ωB97M-V/C-PCM//B3LYP-D4 predicts that the aqueous cleavage of the Si-Si bond of Si(OH)3-SiH3 (a cluster model of silicon) by HF2⁻ (no further explicit waters, etchant at 1 mol/L, associative path) (remark: this method missed its lab check; the change with temperature is unreliable; B3LYP-D4 and ωB97M-V disagree, so the saddle may be misplaced; with so few waters the separated reactants lie too high, so the etchant seems too reactive) has a decadic logarithm of the Eyring–Polanyi rate per bond in s⁻¹ at 80 °C with etchant at 1 mol dm⁻³ of 7.2.

LC-ωPBE-D3(BJ)/SMD//B3LYP-D4 predicts that Si-Si bond cleavage in Si(OH)F₂-SiH₃ (a cluster model of silicon) by OH⁻ in aqueous solution (3 additional explicit H₂O, etchant at 1 mol L⁻¹, associative reaction path) (remark: this method missed its lab check; the change with temperature is unreliable) has a decadic logarithm of the Eyring–Polanyi rate per bond in s⁻¹ at 80 °C with etchant at 1 mol dm⁻³ of 3.3.

LC-ωPBE-D3(BJ)/SMD//B3LYP-D4 predicts that Si-O bond breaking by H₃PO₄ in the water-solvated Si(CH₃)(OH)₂-OSi(OH)₃ cluster model of a low-permittivity organosilicate (3 additional explicit H₂O, etchant at 1 mol L⁻¹, associative reaction path) (remark: this method missed its lab check; the change with temperature is unreliable) has a decadic logarithm of the Eyring–Polanyi rate per bond in s⁻¹ at 80 °C with etchant at 1 mol dm⁻³ of -1.4 and a decadic logarithm of the Eyring–Polanyi rate per bond in s⁻¹ at 160 °C with etchant at 1 mol dm⁻³ of -1.0.

LC-ωPBE-D3(BJ)/SMD//B3LYP-D4 predicts that Ge–Si oxidation by HO₂⁻(aq) in SiGe modeled as the GeH(GeH₃)₂-SiH₃ cluster (multistep oxidation in 1 M etchant with 3 extra explicit solvent waters) (remark: this method missed its lab check; the change with temperature is unreliable; ωB97M-V's barriers for Ge and SiGe are far above those from measured etch rates) has a decadic logarithm of the Eyring–Polanyi rate per bond in s⁻¹ at 80 °C with etchant at 1 mol dm⁻³ of -2.0.

LC-ωPBE-D3(BJ)/SMD//B3LYP-D4 gives F⁻-induced Si–N bond scission in the SiCN model cluster Si(OH)₃-NHCH₃ in water (3 additional explicit H₂O, etchant at 1 mol L⁻¹, associative reaction path) (remark: this method missed its lab check; the change with temperature is unreliable; ωB97M-V's Si-N barriers are far below those from measured etch rates) a decadic logarithm of the Eyring–Polanyi rate per bond in s⁻¹ at 80 °C with etchant at 1 mol dm⁻³ of 4.2.

r2SCAN-D4/SMD//B3LYP-D4 predicts that the aqueous cleavage of the Si-O bond of Si(CH3)3-OSi(OH)3 (a cluster model of a silylated oxide or low-k film) by water (helped by ethylenediamine) (3 further explicit waters, etchant at 1 mol/L, associative path) (remark: this method missed its lab check; the change with temperature is unreliable) has a decadic logarithm of the Eyring–Polanyi rate per bond in s⁻¹ at 80 °C with etchant at 1 mol dm⁻³ of -1.2.

PBE0-D3(BJ)/SMD//B3LYP-D4 gives the Si–N bond-breaking reaction between H₂F₃⁻ and a cluster mimicking silicon nitride (Si(NH₂)₃-N(SiH₃)₂) under aqueous conditions (3 additional explicit H₂O, etchant at 1 mol L⁻¹, associative reaction path) (remark: this method missed its lab check; the change with temperature is unreliable; probably overstates the barrier, as another protonated group would leave first; ωB97M-V's Si-N barriers are far below those from measured etch rates) a decadic logarithm of the Eyring–Polanyi rate per bond in s⁻¹ at 80 °C with etchant at 1 mol dm⁻³ of 1.6.

PBE0-D3(BJ)/SMD//B3LYP-D4 gives the aqueous cleavage of the Si-N bond of SiF3-N(SiH3)2 (a cluster model of silicon nitride) by H2SO4 (3 further explicit waters, etchant at 1 mol/L, its parts already together, associative path) (remark: this method missed its lab check; the change with temperature is unreliable; ωB97M-V's Si-N barriers are far below those from measured etch rates) a log₁₀(k_TST/s⁻¹) per bond (80 °C, [preassociated etchant] = 1 M) of 3.4 and a log₁₀(k_TST/s⁻¹) per bond (160 °C, [preassociated etchant] = 1 M) of 3.0.

r2SCAN-D4/SMD//B3LYP-D4 predicts that the aqueous cleavage of the In-O bond of In(OH)2(H2O)-OSn(OH)3 (a cluster model of an oxide of In, Ga, Zn or Sn, such as IGZO or ITO) by oxalic acid (microsolvated by 3 extra waters, 1 mol/L etchant, metal binds the entering ligand first) (remark: this method missed its lab check; the change with temperature is unreliable; the metal has fewer neighbors than in many solids, so may react far more easily than its film; the metal may hold too few waters; ωB97M-V's barriers on metals are below measured ones; forms with a further bridge, which can be much lower, were left out) has a decadic logarithm of the Eyring–Polanyi rate per bond in s⁻¹ at 80 °C with etchant at 1 mol dm⁻³ of 4.3.

PBE0-D3(BJ)/SMD//B3LYP-D4 predicts that the aqueous scission of the silicon–oxygen bond in SiF₃-OSi(OH)₃ (a molecular model for SiO₂) by H₃PO₄ in the presence of H₃O⁺ (explicit solvation by 3 extra waters, 1 molar etchant in preassociated form, associative channel) (remark: this method missed its lab check; the change with temperature is unreliable) has a log₁₀(k_TST/s⁻¹) per bond (80 °C, [preassociated etchant] = 1 M) of 3.2 and a log₁₀(k_TST/s⁻¹) per bond (160 °C, [preassociated etchant] = 1 M) of 2.8.

LC-ωPBE-D3(BJ)/SMD//B3LYP-D4 gives the aqueous cleavage of the Si-N bond of Si(NHSiH3)2(NH2)-NHSiH3 (a cluster model of silicon nitride) by F⁻ (3 further explicit waters, etchant at 1 mol/L, associative path) (remark: this method missed its lab check; the change with temperature is unreliable; ωB97M-V's Si-N barriers are far below those from measured etch rates) a decadic logarithm of the Eyring–Polanyi rate per bond in s⁻¹ at 80 °C with etchant at 1 mol dm⁻³ of -2.1.

ωB97M-V/C-PCM//B3LYP-D4 gives the aqueous oxidation of the Si-H bond of SiF3-H by peracetic acid (3 further explicit waters, etchant at 1 mol/L, multistep oxidation) (remark: this method missed its lab check; the change with temperature is unreliable; B3LYP-D4 and ωB97M-V disagree, so the saddle may be misplaced; probably too high, as this functional overestimates saddles with a long O-O bond) a decadic logarithm of the Eyring–Polanyi rate per bond in s⁻¹ at 80 °C with etchant at 1 mol dm⁻³ of -1.3.

LC-ωPBE-D3(BJ)/SMD//B3LYP-D4 gives the aqueous cleavage of the Ga-N bond of [Ga(OH)3-NH2]⁻ (a cluster model of GaN in an alkali) by F⁻ (microsolvated by 3 extra waters, 1 mol/L etchant, metal binds the entering ligand first) (remark: this method missed its lab check; the change with temperature is unreliable; continuum solvation is poor at so high a charge; the metal has fewer neighbors than in many solids, so may react far more easily than its film; the metal may hold too few waters; ωB97M-V's barriers on metals are below measured ones) a decadic logarithm of the Eyring–Polanyi rate per bond in s⁻¹ at 80 °C with etchant at 1 mol dm⁻³ of 3.6.

PBE0-D3(BJ)/SMD//B3LYP-D4 predicts that Si–O bond cleavage in Si(CH₃)₃-OSi(OH)₃ (silylated oxide or low-k film cluster model) by OH⁻ in aqueous solution (3 additional explicit H₂O, etchant at 1 mol L⁻¹, associative reaction path) (remark: this method missed its lab check; the change with temperature is unreliable) has a decadic logarithm of the Eyring–Polanyi rate per bond in s⁻¹ at 80 °C with etchant at 1 mol dm⁻³ of -0.6.

LC-ωPBE-D3(BJ)/SMD//B3LYP-D4 predicts that the aqueous cleavage of the Si-N bond of Si(OH)2-NH in the ring Si(OH)2NH(SiH2NH)3 (a cluster model of silicon nitride) by acid hydrolysis with H3O⁺ (3 further explicit waters, etchant at 1 mol/L, associative path) (remark: this method missed its lab check; the change with temperature is unreliable; ωB97M-V's Si-N barriers are far below those from measured etch rates) has a decadic logarithm of the Eyring–Polanyi rate per bond in s⁻¹ at 80 °C with etchant at 1 mol dm⁻³ of 4.8 and a decadic logarithm of the Eyring–Polanyi rate per bond in s⁻¹ at 160 °C with etchant at 1 mol dm⁻³ of 4.3.

ωB97M-V/C-PCM//B3LYP-D4 gives Ga–N bond cleavage in Ga(OH)₂(H₂O)-NHGa(OH)₂(H₂O) (a cluster model of GaN) by NH₃ in aqueous solution (microsolvated by 3 extra waters, 1 mol/L etchant, metal binds the entering ligand first) (remark: this method missed its lab check; the change with temperature is unreliable; the metal has fewer neighbors than in many solids, so may react far more easily than its film; the metal may hold too few waters; ωB97M-V's barriers on metals are below measured ones; forms with a further bridge, which can be much lower, were left out) a decadic logarithm of the Eyring–Polanyi rate per bond in s⁻¹ at 80 °C with etchant at 1 mol dm⁻³ of 4.7.